Computed values

[rev-vdW-DF2] Th diffusion in bulk Ir (remark: the same calculation in r2SCAN missed its lab check): energy of the substitutional Th above the most stable state of Th there = 0.00 eV, energy of the pair of substitutional Th and a vacancy on Ir sites above the most stable state of Th there = 0.69 eV